CsRbSe (P4/nmm, no. 129) was studied in r²SCAN+rVV10, where its formation energy equals -1.28 eV atom⁻¹.